Calculated properties

HSE06 run on H-treated OSi2≡Si dangling bond near the interface of the Al2O3/SiO2 bilayer on Si(001), 0.6 Å into the Si from interface 1, the upper (001) face of Si against SiO2 (remark: one site in one model; a lower structure may be missing; this method missed its lab check) finished: defect binding energy (positive if binding is favorable) relative to H_i placed 6.5 Å inside the Si, with the Fermi energy at the VBM of Si = 2.01 eV, H binding energy referenced to an interstitial site 6.5 Å inside the Si (Fermi level at the center of the Si bandgap, positive if favorable) = 2.78 eV, E_bind w.r.t. interstitial H lying 6.5 Å into the Si (εF = E_CBM of Si, positive if exothermic) = 2.59 eV